According to HSE06, the (100) surface of Ti3SnC (P4/mbm) (8.9 Å film) has a WF of 2.86 eV.

According to HSE06, the (001) surface plane of CoNi2Sn4 (C2/m) (15.0 Å thick film) has a WF of 4.14 eV.

According to HSE12, the (0001) surface plane of ScAl2Si2 (P-3m1) (6.2 Å thick film) has a WF of 4.22 eV.

According to r2SCAN, the (100) surface plane of UCuPO (P4/nmm) (7.4 Å thick film) has a WF of 3.70 eV.

According to HSE06, the (11-20) surface plane of NiCu5 (P-3m1) (7.5 Å thick film) (remark: doubtful) has a WF of 4.28 eV.

According to r2SCAN+rVV10, the (001) surface of ScTi5Co6 (Immm) (18.9 Å film) (remark: doubtful) has a WF of 4.35 eV.

At the r2SCAN+D4 level, the (010) surface plane of Sr4Ca3Au2 (C2/m) (8.3 Å thick film) shows a WF of 2.59 eV.

According to vdW-DF3-opt2, the (110) surface of Y5PtAu4 (P4/mmm) (10.0 Å film) has a WF of 3.58 eV.

According to HSE06, the (100) surface plane of SrRuIrGa2 (I-4m2) (12.7 Å thick film) has a WF of 3.99 eV.

At the r2SCAN level, the (10-10) surface of ScCoGe (P-62m) (11.0 Å film) shows a WF of 3.62 eV.

At the r2SCAN+SOC level, the (110) surface plane of IrRh3 (Pmmm) (4.4 Å thick film) shows a WF of 5.28 eV.

At the r2SCAN+rVV10 level, the (100) surface plane of WVO4 (Pmn21) (4.2 Å thick film) shows a WF of 5.13 eV.

At the HSE06 level, the (100) surface plane of SrMg2PtGa (I4mm) (8.7 Å thick film) shows a WF of 3.36 eV.

At the r2SCAN level, the (110) surface of ScAgZnAl (F-43m) (4.5 Å film) shows a WF of 4.17 eV.

At the GAM level, the (110) surface plane of Nb2VMo (Fm-3m) (6.7 Å thick film) shows a WF of 4.47 eV.

According to HSE06, the (11-20) surface plane of Y2InP (R-3m) (7.7 Å thick film) has a WF of 3.03 eV.

According to PBEsol, a sheet of Hf3Se2 has a WF of 3.97 eV.

According to LDA, the (110) surface plane of NbFe2In (Fm-3m) (6.4 Å thick film) has a WF of 4.64 eV.

At the r2SCAN level, the (100) surface plane of TiNi2Cu (Pmmn) (8.3 Å thick film) shows a WF of 4.65 eV.

According to HISS, the (100) surface plane of KAgF3 (Pnma) (9.2 Å thick film) has a WF of 6.80 eV.

At the r2SCAN+SOC level, Bi_Se (site 1 of 5) in a sheet of NbW4S5Se5 (site fraction 1/10) (remark: doubtful) shows a WF of 5.22 eV.

According to HSE06, the (0001) surface plane of Co3Zn2Ge2 (R-3m) (6.4 Å thick film) has a WF of 3.70 eV.

At the r2SCAN level, a (001) thin film of PdIn (~10 Å thick, outermost In replaced by Cd) shows a WF of 4.41 eV.

According to PBEsol, the (110) surface plane of MnFe2Ni (P4mm) (5.2 Å thick film) has a WF of 4.56 eV.

According to MS1, the (100) surface plane of ZrNiSi (Imm2) (5.9 Å thick film) has a WF of 4.08 eV.

At the r2SCAN+SOC level, the (001) surface plane of TaPd3 (P21/m) (9.0 Å thick film) shows a WF of 4.81 eV.

At the r2SCAN+D3(BJ)+SOC level, the (001) surface plane of Ta5Ru6Cu (Immm) (19.7 Å thick film) shows a WF of 4.87 eV.

According to PBEsol, the (11-20) surface plane of ordered Hf0.5Zr0.5As0.5P0.5 (P-3m1) (9.2 Å thick film) has a WF of 3.98 eV.

At the r2SCAN+rVV10 level, the (110) surface plane of Co2ZnSi (P4/mmm) (11.4 Å thick film) shows a WF of 4.99 eV.

At the LDA level, the (001) surface plane of TiAl2 (Pmmn) (8.4 Å thick film) shows a WF of 4.50 eV.

At the PBEsol level, the (10-10) surface of HfAuAl (P-62m) (5.8 Å film) shows a WF of 3.99 eV.

At the LDA level, the (100) surface plane of CaAuCuGe2 (I-4m2) (4.2 Å thick film) shows a WF of 3.70 eV.